Computed values

DFT-LDA run on Nb2TiSnS8 (Cm, monoclinic), atomically thin sheet, 2-layer stack finished: work function = 5.89 eV
WC run on Ru2CsAs2 (I4/mmm, tetragonal), (101) face, 15.5 Å slab finished: work function = 3.91 eV
r2SCAN+rVV10 run on Sn2Ir2Zn (P-3m1, trigonal), (11-20) face, 8.7 Å slab finished: work function = 4.78 eV
HSE06 hybrid DFT run on Bi2In3Ca (C2/c, monoclinic), (001) face, 17.9 Å slab (remark: doubtful: the cells may differ in a second way, such as a distortion that only some of them made, so their differences needn't come from the stated change) finished: work function = 4.00 eV
GGA-PBEsol run on AlGa3As2Sb2 (Cm, monoclinic), (010) face, 6.3 Å slab (remark: doubtful) finished: work function = 4.86 eV
GGA-PBEsol run on HfGe2, (100)-oriented film, film thickness ~8 Å finished: work function = 4.58 eV
v2-sregTM run on Al3CuIr2Ru2 (R-3m, rhombohedral), (11-20) face, 10.5 Å slab finished: work function = 4.93 eV
HSE06 hybrid DFT run on Mo8W3Ta (Immm, orthorhombic), (001) face, 14.2 Å slab finished: work function = 3.91 eV
DFT-LDA run on V4Al3 (I4/mmm), (100) surface, 4.7 Å film finished: work function = 3.86 eV
BLYP run on ZnPt3V2 (P4/mmm, tetragonal), (110) face, 7.7 Å slab finished: work function = 4.18 eV
r2SCAN+rVV10 run on Cr2W (P63/mmc, hexagonal), (10-10) face, 4.1 Å slab finished: work function = 4.74 eV
HSE12 run on Sn2Cu, (001)-oriented film, ~12 Å thick, outermost Sn replaced by Sb (remark: doubtful) finished: work function = 4.60 eV
HSE06 hybrid DFT run on Ni2RhNb (Pmmn, orthorhombic), (001) face, 4.6 Å slab finished: work function = 4.46 eV
DFT-LDA run on Ag2Zn3Ga2 (C2/m), (100) surface, 8.6 Å film finished: work function = 4.57 eV
GGA-PBEsol run on Rh2In2Sn (P-3m1), (10-10) surface, 11.5 Å film finished: work function = 4.52 eV
GGA-PBEsol run on PtW4Ta5 (P4/mmm, tetragonal), (110) face, 4.6 Å slab finished: work function = 4.68 eV
GGA-PBEsol run on IrGeSe, (001) film, about 14 Å thick (on the ordered crystal's own axes), with S for the outermost Se finished: work function = 4.79 eV
mBEEF run on Cu2Pd3V, (101)-oriented film, approximately 13 Å in thickness, {301}-oriented with respect to the parent tetragonal axes finished: work function = 4.51 eV
HSE06 hybrid DFT run on Pt, (111) film, about 9 Å thick, with Ni for the outermost Pt (remark: doubtful: the cells may be in different spin or electronic states, so their differences needn't come from the stated change) finished: work function = 4.73 eV
PBEsol+D3(BJ) run on SrMg2Ag, (001) film, about 13 Å thick finished: work function = 3.32 eV
GGA-PBEsol run on PdBaP, (11-20)-oriented film, thickness t ≈ 8 Å (ordered-cell indices), Ca substitution at the outermost Ba sites finished: work function = 3.97 eV
mBEEF run on PtHfGe (Pnma, orthorhombic), (001) face, 19.1 Å slab finished: work function = 4.27 eV
EV93 run on Ir2Ni (Immm), (010) surface, 12.9 Å film finished: work function = 4.85 eV
r2SCAN meta-GGA run on Ta2NbP (Cmcm), (010) surface, 4.8 Å film finished: work function = 4.31 eV
r2SCAN+SOC run on Rh5VTi6 (Cmmm, orthorhombic), (010) face, 12.9 Å slab finished: work function = 4.44 eV
r2SCAN+D3(BJ) run on Al4Ga2Ba (Cmmm, orthorhombic), (110) face, 8.6 Å slab finished: work function = 3.92 eV
GGA-PBEsol run on InMg5 (Amm2, orthorhombic), (100) face, 4.8 Å slab finished: work function = 3.73 eV
HSE12s run on Cu2MgBa (R-3m, rhombohedral), (11-20) face, 9.0 Å slab finished: work function = 2.84 eV
GGA-PBEsol run on In2AuBaGe (I4mm, tetragonal), (100) face, 4.7 Å slab finished: work function = 3.68 eV
GAM run on GaNbZr (P4/nmm, tetragonal), (100) face, 5.7 Å slab finished: work function = 3.46 eV
GGA-PBEsol run on RhFe2Ti (F-43m, cubic), (110) face, 6.2 Å slab (remark: doubtful) finished: work function = 4.66 eV
r2SCAN meta-GGA run on half-Heusler IrTaGe, (110) face, 12.6 Å slab finished: work function = 4.48 eV